compound & space group & system & method & remark & result \\
\hline
initially bare Pd(111), after adsorbing 1.3 Cl per nm² & - & 0.79 nm² cell & r²SCAN+rVV10 & its electronic state is in doubt; r2SCAN+rVV10's magnetism here may be an artefact; this method missed its lab check on level shifts & vacuum level relative to the Fermi level 5.38 eV; work function change relative to the unmodified surface 0.12 eV \\
Be_Ta substitutional defect in amorphous Ta$_{50}$N$_{32}$O$_{18}$ & - & mean across local environments, one per site & PBEsol on r²SCAN geometries & not checked against measurements; a learned potential made the glass; only 1 site gave a value; sites were chosen for an easy hop of the host's atom & impurity–vacancy binding energy with a neighboring V_Ta (positive values mean attraction) 0.46 eV; Q − Q$_{self}$ for the vacancy hop, with Ta as the self-diffusing atom (barrier difference less binding) -1.62 eV \\
transition state of the gas-phase ligand exchange PtH2(MeCp)(CH3) + SiH4 → PtH3(MeCp) + SiH3CH3 & - & S = 0 pathway & ωB97X-D3(BJ) & - & Si-C distance (forming bond) 2.13 Å; Mayer bond order of the forming Si-C bond 0.66 \\
p(2×2) asymmetric-dimer phase of clean Si$_{0.5}$Ge$_{0.5}$(100) & - & C atom (in C2H6Ga; bonded to 3 H and Ga; one of 2 alike) of reacted GaMe3 (split into C2H6Ga (on Ge) and CH3 (on Si)), 0.82 nm⁻² coverage & r²SCAN+rVV10 & one random arrangement of the alloy; other products may be lower & bond distance R(C–H) 1.09 Å; bond distance R(C–Ga) 1.96 Å; vertical distance above the highest heavy atom of the adsorbate-free surface 2.7 Å \\
gaseous S(OEt)2 & - & name: diethoxosulfur & CCSD(T)//ωB97X-D3(BJ) & not checked against measurements & vertical IP 8.54 eV; ionization energy (adiabatic) 7.96 eV; AEA 0.09 eV \\
Hf(NMe2)4 adsorbed on Ge(100)-(2×1), with one SH and one H on each dimer, and every SH on the same side of the row & - & adsorbed without dissociation, 0.78/nm² & r²SCAN+rVV10 & at best metastable, as a reacted form is lower in r2SCAN+rVV10 & minimum nonbonded H(ads)···Ge(surf) distance 2.99 Å; largest change in Hf–N bond distance upon adsorption 0.016 Å \\
cubic cobalt & Fm$\bar{3}$m, cubic & Ar$_{i}$ migration, FM, p_Ar = 1 bar, assuming the solution stays dilute and no compound forms & RPBE + harmonic transition-state theory & not checked against measurements; the small cell strains the interstitial, raising its energy; the small cell strains the saddle, raising its energy & common logarithm of the permeability coefficient in atoms per metre per second at 100 °C -135.0; common logarithm of the permeability coefficient in atoms per metre per second at 400 °C -67.8; common logarithm of the permeability coefficient in atoms per metre per second at 800 °C -36.6 \\
a-InZnO (In:Zn = 1:5) & - & In atom (neighbours O at 2.02, 2.08, 2.20, 2.24, 2.26 and 2.49 Å; nearest metal Zn at 2.85 Å; 2.74 Å from the defect) at interstitial H (charge +1; as a hydroxyl; nearest metals Zn at 2.4 Å, Zn at 2.4 Å, Zn at 2.6 Å, Zn at 2.6 Å and In at 2.7 Å) & LAK on r²SCAN geometries & such values missed their lab check, which had only other elements; a learned potential made the glass & ¹¹⁵In C_Q -339 MHz; electric field gradient asymmetry parameter 0.79 \\